Q: What does r²SCAN give for In2GaScN4 (space group Pm)?
A: The volumetric mass density is 5.867 g/cm3, the mean nearest-neighbor separation is 2.039 angstrom, the lattice constant a is 5.523 angstrom, the cell length b is 3.440 angstrom, the c lattice constant is 5.964 angstrom and the lattice angle β of the conventional cell is 90.36 °.